Calculated properties

* Ni3Zn2Sn2 (R3m), 119Sn Mössbauer spectrum: r2SCAN meta-GGA mean isomer shift δ with respect to CaSnO3 or SnO2 1.53 mm/s